Task: estimate the r2SCAN+rVV10 shifted to the HSE06 gap result for rhombohedral Rb3Dy3TeS8 [R-3m].
Answer: long-wavelength limit of the optical refractive index n_∞ 2.42, electronic dielectric constant 5.84, n(589 nm) 2.70, birefringence in the long-wavelength limit 0.244, optical birefringence at 589 nm 0.420 and direct absorption edge (α = 1 μm⁻¹) 2.64 eV

Task: estimate the r2SCAN shifted to the HSE06 gap result for TiGeO4 [I-4m2].
Answer: long-wavelength limit of the optical refractive index n_∞ 2.09, electronic dielectric constant 4.35, n(589 nm) 2.14, birefringence in the long-wavelength limit 0.054, optical birefringence at 589 nm 0.059 and Abbe value 25

Task: estimate the r2SCAN shifted to the HSE06 gap + spin-orbit coupling result for Sr3LaBi3 [P213].
Answer: long-wavelength limit of the optical refractive index n_∞ 3.66, electronic dielectric constant 13.4, n(589 nm) 3.55, direct absorption edge (α = 1 μm⁻¹) 0.71 eV, calculated optical absorption onset relative to E_g 0.08 eV and direct absorption edge (α = 10 μm⁻¹) 1.32 eV

Q: What does r2SCAN+rVV10 shifted to the HSE06 gap give for tetragonal Tl3PbBr5 (trithallium lead pentabromide) [P41]?
A: The long-wavelength limit of the optical refractive index n_∞ is 2.32, the electronic dielectric constant is 5.37, the n(589 nm) is 2.45, the birefringence in the long-wavelength limit is 0.018, the optical birefringence at 589 nm is 0.024 and the Abbe value is 13.

Task: estimate the r2SCAN+rVV10 shifted to the HSE06 gap result for triclinic C4H10ClNO [P-1].
Answer: long-wavelength limit of the optical refractive index n_∞ 1.59, electronic dielectric constant 2.54, n(589 nm) 1.61, birefringence in the long-wavelength limit 0.029, optical birefringence at 589 nm 0.030 and Abbe value 62

Task: estimate the r2SCAN shifted to the HSE06 gap result for Ba2AlSbO6 [Fm-3m].
Answer: long-wavelength limit of the optical refractive index n_∞ 1.97, electronic dielectric constant 3.89, n(589 nm) 2.01, Abbe value 35, direct absorption edge (α = 1 μm⁻¹) 3.63 eV and calculated optical absorption onset relative to E_g 0.36 eV

Q: What does r2SCAN shifted to the HSE06 gap give for orthorhombic Y3TaO7 [Cmcm]?
A: The long-wavelength limit of the optical refractive index n_∞ is 1.99, the electronic dielectric constant is 3.97, the n(589 nm) is 2.03, the birefringence in the long-wavelength limit is 0.054, the optical birefringence at 589 nm is 0.060 and the Abbe value is 40.

Task: estimate the r2SCAN shifted to the HSE06 gap result for trigonal Cs3SrCd2F9 [P-3m1].
Answer: long-wavelength limit of the optical refractive index n_∞ 1.53, electronic dielectric constant 2.35, n(589 nm) 1.54, birefringence in the long-wavelength limit 0.000, optical birefringence at 589 nm 0.000 and Abbe value 78

Task: estimate the r2SCAN shifted to the HSE06 gap result for tetragonal CuIn2PS2 [I-4m2].
Answer: long-wavelength limit of the optical refractive index n_∞ 2.86, electronic dielectric constant 8.16, n(589 nm) 3.00, birefringence in the long-wavelength limit 0.110, optical birefringence at 589 nm 0.047 and direct absorption edge (α = 1 μm⁻¹) 1.01 eV

Task: estimate the r2SCAN+rVV10 shifted to the HSE06 gap result for triclinic C30H30N8O6 [P-1].
Answer: long-wavelength limit of the optical refractive index n_∞ 1.82, electronic dielectric constant 3.30, n(589 nm) 1.90, birefringence in the long-wavelength limit 0.556, optical birefringence at 589 nm 0.695 and Abbe value 12

Q: What does r2SCAN shifted to the HSE06 gap give for trirutile zinc tantalate?
A: The long-wavelength limit of the optical refractive index n_∞ is 2.17, the electronic dielectric constant is 4.69, the n(589 nm) is 2.23, the birefringence in the long-wavelength limit is 0.067, the optical birefringence at 589 nm is 0.066 and the Abbe value is 28.

Task: estimate the r2SCAN+U shifted to the HSE06 gap result for monoclinic TlUF5 [P21/c].
Answer: long-wavelength limit of the optical refractive index n_∞ 1.70, electronic dielectric constant 2.90, n(589 nm) 1.72, birefringence in the long-wavelength limit 0.033, optical birefringence at 589 nm 0.033 and Abbe value 46

Q: What does r2SCAN shifted to the HSE06 gap give for Sm2SiO4Te [Pbcm]?
A: The long-wavelength limit of the optical refractive index n_∞ is 2.36, the electronic dielectric constant is 5.56, the n(589 nm) is 2.50, the birefringence in the long-wavelength limit is 0.052, the optical birefringence at 589 nm is 0.091 and the Abbe value is 12.

Task: estimate the r2SCAN shifted to the HSE06 gap result for trigonal Rb3Bi2PaO9 [P-3m1].
Answer: long-wavelength limit of the optical refractive index n_∞ 2.50, electronic dielectric constant 6.27, n(589 nm) 2.42, birefringence in the long-wavelength limit 0.308, optical birefringence at 589 nm 0.212 and direct absorption edge (α = 1 μm⁻¹) 0.98 eV

Q: What does r2SCAN shifted to the HSE06 gap give for cubic Rb2LiIrF6 [Fm-3m]?
A: The long-wavelength limit of the optical refractive index n_∞ is 1.58, the electronic dielectric constant is 2.48, the n(589 nm) is 1.59, the Abbe value is 76, the direct absorption edge (α = 1 μm⁻¹) is 4.77 eV and the calculated optical absorption onset relative to E_g is 0.25 eV.

Q: What does r2SCAN+rVV10 shifted to the HSE06 gap give for monoclinic K3BAs2 [C2/c]?
A: The long-wavelength limit of the optical refractive index n_∞ is 2.23, the electronic dielectric constant is 4.96, the n(589 nm) is 2.53, the birefringence in the long-wavelength limit is 0.719, the optical birefringence at 589 nm is 1.164 and the direct absorption edge (α = 1 μm⁻¹) is 2.63 eV.

Q: What does r2SCAN shifted to the HSE06 gap give for trigonal ordered K1.5Na0.5PO3F [P-3m1]?
A: The long-wavelength limit of the optical refractive index n_∞ is 1.50, the electronic dielectric constant is 2.24, the n(589 nm) is 1.51, the birefringence in the long-wavelength limit is 0.022, the optical birefringence at 589 nm is 0.023 and the Abbe value is 85.

Q: What does r2SCAN shifted to the HSE06 gap give for orthorhombic Cu2TiS3 [Cmc21]?
A: The long-wavelength limit of the optical refractive index n_∞ is 3.35, the electronic dielectric constant is 11.2, the n(589 nm) is 5.08, the birefringence in the long-wavelength limit is 0.351, the optical birefringence at 589 nm is 0.692 and the direct absorption edge (α = 1 μm⁻¹) is 1.11 eV.

Task: estimate the r2SCAN+U shifted to the HSE06 gap result for monoclinic BiZnCrO5 [P21/c].
Answer: long-wavelength limit of the optical refractive index n_∞ 2.29, electronic dielectric constant 5.26, n(589 nm) 2.93, birefringence in the long-wavelength limit 0.297, optical birefringence at 589 nm 0.980 and direct absorption edge (α = 1 μm⁻¹) 2.13 eV

Q: What does r2SCAN+U shifted to the HSE06 gap give for triclinic BaTi10O20 [P-1]?
A: The long-wavelength limit of the optical refractive index n_∞ is 2.36, the electronic dielectric constant is 5.57, the n(589 nm) is 2.06, the birefringence in the long-wavelength limit is 0.460, the optical birefringence at 589 nm is 0.447 and the direct absorption edge (α = 1 μm⁻¹) is 1.31 eV.

Task: estimate the r2SCAN shifted to the HSE06 gap result for BaSrZnO3 [Cmcm].
Answer: long-wavelength limit of the optical refractive index n_∞ 1.86, electronic dielectric constant 3.48, n(589 nm) 1.91, birefringence in the long-wavelength limit 0.059, optical birefringence at 589 nm 0.063 and Abbe value 28

Q: What does r2SCAN+U+rVV10 shifted to the HSE06 gap give for trigonal K2LiCoCl6 [P-3m1]?
A: The long-wavelength limit of the optical refractive index n_∞ is 1.82, the electronic dielectric constant is 3.30, the n(589 nm) is 1.88, the birefringence in the long-wavelength limit is 0.009, the optical birefringence at 589 nm is 0.016 and the Abbe value is 16.

Task: estimate the r2SCAN+rVV10 shifted to the HSE06 gap result for Ag2CdGeTeSe3 [Cm].
Answer: long-wavelength limit of the optical refractive index n_∞ 2.97, electronic dielectric constant 8.79, n(589 nm) 3.15, birefringence in the long-wavelength limit 0.109, optical birefringence at 589 nm 0.765 and direct absorption edge (α = 1 μm⁻¹) 0.75 eV

Q: What does r2SCAN+rVV10 shifted to the HSE06 gap give for monoclinic ScUCl6 [C2/m]?
A: The long-wavelength limit of the optical refractive index n_∞ is 1.93, the electronic dielectric constant is 3.71, the n(589 nm) is 2.48, the birefringence in the long-wavelength limit is 0.184, the optical birefringence at 589 nm is 0.870 and the direct absorption edge (α = 1 μm⁻¹) is 2.00 eV.

Task: estimate the r2SCAN+U shifted to the HSE06 gap result for tetragonal Mg14NiAlO16 [P4/mmm].
Answer: long-wavelength limit of the optical refractive index n_∞ 1.73, electronic dielectric constant 3.00, n(589 nm) 1.75, birefringence in the long-wavelength limit 0.008, optical birefringence at 589 nm 0.013 and direct absorption edge (α = 1 μm⁻¹) 4.84 eV

Q: What does r2SCAN+rVV10 shifted to the HSE06 gap give for monoclinic RbBeInCl4 [P21/m]?
A: The long-wavelength limit of the optical refractive index n_∞ is 1.81, the electronic dielectric constant is 3.29, the n(589 nm) is 1.86, the birefringence in the long-wavelength limit is 0.019, the optical birefringence at 589 nm is 0.024 and the Abbe value is 25.

Q: What does r2SCAN+rVV10 shifted to the HSE06 gap give for Ba2IBrF2 [P4mm]?
A: The long-wavelength limit of the optical refractive index n_∞ is 1.83, the electronic dielectric constant is 3.36, the n(589 nm) is 1.87, the birefringence in the long-wavelength limit is 0.020, the optical birefringence at 589 nm is 0.021 and the Abbe value is 36.

Task: estimate the r2SCAN+rVV10 shifted to the HSE06 gap result for RaIF [P4/nmm].
Answer: long-wavelength limit of the optical refractive index n_∞ 1.89, electronic dielectric constant 3.57, n(589 nm) 1.93, birefringence in the long-wavelength limit 0.009, optical birefringence at 589 nm 0.009 and Abbe value 33

Task: estimate the r2SCAN+rVV10 shifted to the HSE06 gap result for triclinic C14H8Cl4N2OS [P-1].
Answer: long-wavelength limit of the optical refractive index n_∞ 1.85, electronic dielectric constant 3.42, n(589 nm) 1.91, birefringence in the long-wavelength limit 0.289, optical birefringence at 589 nm 0.317 and Abbe value 20

Q: What does r2SCAN shifted to the HSE06 gap give for rhombohedral LiCuF2 [R-3m]?
A: The long-wavelength limit of the optical refractive index n_∞ is 1.84, the electronic dielectric constant is 3.38, the n(589 nm) is 1.91, the birefringence in the long-wavelength limit is 0.308, the optical birefringence at 589 nm is 0.373 and the Abbe value is 17.

Task: estimate the r2SCAN shifted to the HSE06 gap result for trigonal PbPtTiO6 [P-31c].
Answer: long-wavelength limit of the optical refractive index n_∞ 2.74, electronic dielectric constant 7.52, n(589 nm) 3.36, birefringence in the long-wavelength limit 0.115, optical birefringence at 589 nm 0.067 and direct absorption edge (α = 1 μm⁻¹) 1.85 eV

Q: What does r2SCAN shifted to the HSE06 gap give for Cs2KLuF6 [I4/m]?
A: The long-wavelength limit of the optical refractive index n_∞ is 1.46, the electronic dielectric constant is 2.14, the n(589 nm) is 1.47, the birefringence in the long-wavelength limit is 0.000, the optical birefringence at 589 nm is 0.000 and the Abbe value is 100.